{"compound": "PrAsO3", "space_group": "P2_1/m, No. 11", "method": "the study of doping limits (r2SCAN+rVV10, against HSE06's band edges)", "p-type Fermi level limit above Ev [eV]": 0.81}
{"compound": "Sb2TeCl", "space_group": "R-3m, No. 166", "method": "the study of doping limits (r2SCAN+rVV10, against HSE06's band edges)", "p-type Fermi level limit above Ev [eV]": 0.17}